Within SevenNet-0 (machine-learned potential), F₃HgRb (Pm3̄m) is found to have a VRH shear modulus G of 14.50 GPa, a polycrystalline Young's modulus (Hill) of 39.26 GPa, an elastic constant C11 of 76.43 GPa, an elastic constant C12 of 28.99 GPa, an elastic constant C44 of 10.31 GPa and an isotropic Poisson ratio (VRH) of 0.354.
A nanosheet of Cu₂S₂Se₂W (Fmm2) (2 monolayers) was studied in LDA+U (remark: doubtful), where its electron affinity (EA) equals 4.27 eV.
Mg on the Mn site (Mg_Mn) in C38-type AlGeMn (x_Mg = 12.5%) was studied in DFT (PBE), where its electronic DOS in a window of about ±0.4 eV centered on the Fermi energy equals 0.447 states/eV per atom, its spin polarization near the Fermi level equals -13.13 %, its cell spin magnetic moment equals 14.07 μ_B and its largest local spin magnetic moment μ_spin equals 2.149 μ_B.
A sheet of BiTeI (P3m1) (1 layer) was studied in PET-MAD-S 1.6+D3(BJ) (machine-learned potential), where its cleavage energy equals 0.27 J m-2.
The (010) surface of PtPdSi2 (Pmn21) (5.6 Å film) was studied in DFT (PBEsol), where its electronic DOS in a window of about ±0.2 eV centered on the Fermi energy equals 0.573 states/eV per atom.
YSc4AlN6 (C2/m) was studied in PET-MAD-S 1.6 (machine-learned potential), where its transverse sound velocity vt of the polycrystalline aggregate equals 5.590 km/s and its θD^el equals 815.4 K.
Within DFT (PBE), a (101̄0)-oriented surface of Mg₂O₃Zn (P3̄m1) (10.4 Å thick film) (remark: doubtful: it includes the strain energy of another functional's geometry) is found to have a surface energy of 2.84 J m-2.
Within DFT (PBEsol), a (0 0 1)-oriented surface of GeNiTi (Pnma) (3.5 Å thick film) is found to have a mean distance to the closest neighbouring atom of 2.396 Å, a separation of the film's two opposite outermost atomic planes of 2.306 Å and a shortest interatomic contact of 2.291 Å.
A neutral Y vacancy in beta-Y2Si2O7 (C2/m) (33-atom cell, from the pure elements) was studied in SevenNet-l3i5+D3(BJ) (machine-learned potential), where its formation enthalpy equals 14.84 eV.
Within PET-OMat-S (machine-learned potential), Ga₄In₂La (Cmm2) is found to have a highest zone-center phonon frequency of the computed cell of 206.4 cm^-1.
Within DFT (PBE), akimotoite (MgO₃Si) is found to have an elastic constant C44 of 93.93 GPa, an isotropic Poisson ratio (VRH) of 0.242, a longitudinal sound velocity vl (polycrystalline) of 9.736 km/s, a transverse sound velocity vt of the polycrystalline aggregate of 5.683 km/s and a θD^el of 900.7 K. When it is measured, the C44 is 106 GPa (ilmenite, single crystal), the Poisson's ratio is 0.24 (akimotoite), the longitudinal speed of sound is 10.1 km/s (ilmenite, 298 K, isotropic average from elastic moduli), the transverse speed of sound is 5.89 km/s (akimotoite) and the Debye temperature is 943 K (ilmenite, 298 K, from elastic constants, from room-temperature elastic moduli).
A (001) film of SnSe (about 12 Å thick, with S for the outermost Se) was studied in DFT (LDA), where its calculated electronic band gap equals 0.65 eV.